Simulation summary

Task: estimate the HSE06 result for N on Ge's site next to Sn on Ge's site in diamond-cubic Ge (Fd-3m) (at the measured lattice, charge +1, C3v symmetry).
Answer: mean N–Ge distance over 3 neighbors of the defect N atom in a 64-site cell with one k-point 2.096 angstrom